Calculated properties

Within PBE, Pb₂Si₄C₃Ge₃ in P3m1 (P = 1.5 GPa) is found to have a DOS near E_F (about ±0.4 eV) of 0.220 states/eV per atom.